Calculated properties

SevenNet-l3i5 (machine-learned potential) gives VPbO₂ (space group R3̄m) (uniaxially strained by -2% along [112̄0]) a volume of 15.5 Å³/atom.

PBEsol predicts that InSiO3 (space group P-31m) has a mean electronic relative permittivity of 3.822, a long-wavelength refractive index (mean over directions) of 1.955 and a birefringence (extraordinary less ordinary index) of 0.069.

HSE06 predicts that Ga3B4P7 (space group I-4m2) (at 3 GPa) has a computed smallest direct gap of 1.048 eV.

r2SCAN+D3(BJ) predicts that 1T-HfSe₂ (space group P3̄m1) (uniaxially strained by -1% along [112̄0]) has a volume of 24.9 Å³/atom.

r2SCAN+SOC gives CoPdNi₂ (space group P4/mmm) a density of states within about 0.2 eV of the Fermi level of 1.272 states/eV per atom, a largest spin moment on one atom of 2.139 μB and a largest orbital moment on one atom, in size of 0.107 μB.

r2SCAN predicts that TiNbGe₂Si₂ (space group C2) has a density of states within about 0.2 eV of the Fermi level of 0.282 states/eV per atom, a Drude plasma energy (mean over directions) of 4.193 eV and a resistivity times mean free path, ρλ (mean over directions) of 20.86 10⁻¹⁶ Ω m².

HISS gives Sc2ZrIn (space group Pmm2) a density of states within about 0.2 eV of the Fermi level of 0.421 states/eV per atom and a mean Fermi velocity of 3.547 10⁵ m/s.

r2SCAN predicts that Ba₂AuO₂Cl (space group R3̄m) (-1% isotropic strain within the (112̄0) plane) has a lattice constant c of 28.70 Å, a density of 5.794 g/cm³, a mean distance to the nearest neighbour of 2.402 Å, a shortest distance from Cl to its first shell of neighbours of 3.299 Å, a longest distance from Cl to its first shell of neighbours of 3.751 Å and a strain normal to the (11-20) plane of 1.020 %.